We ran optB88-vdW//rev-vdW-DF2 on CH$_3$Cl on Al/Ru-terminated RuAl(110) (remark: the same calculation in rev-vdW-DF2 missed its lab check on binding energies) and found that its harmonic Gibbs free energy of adsorption at 10 Pa and 200 °C is 0.39 eV, its harmonic Gibbs free energy of adsorption at 10 Pa and 300 °C is 0.61 eV and its harmonic Gibbs free energy of adsorption at 10 Pa and 400 °C is 0.82 eV.

When Al(CH$_3$)ClI adsorbed on Al/Cu-terminated η2-CuAl(001) (axes b < c < a) is calculated with rev-vdW-DF2 (remark: this method missed its lab check on binding energies), the harmonic Gibbs free energy of adsorption at 10 Pa and 200 °C is -0.76 eV, the harmonic Gibbs free energy of adsorption at 10 Pa and 300 °C is -0.48 eV and the harmonic Gibbs free energy of adsorption at 10 Pa and 400 °C is -0.21 eV.

When AlHCl$_2$(ads) on Ni$_2$Al$_3$(10$\bar{1}$1) with Al termination is calculated with optB88-vdW//rev-vdW-DF2 (remark: the same calculation in rev-vdW-DF2 missed its lab check on binding energies), the harmonic Gibbs free energy of adsorption at 10 Pa and 200 °C is -1.17 eV, the harmonic Gibbs free energy of adsorption at 10 Pa and 300 °C is -0.91 eV and the harmonic Gibbs free energy of adsorption at 10 Pa and 400 °C is -0.66 eV.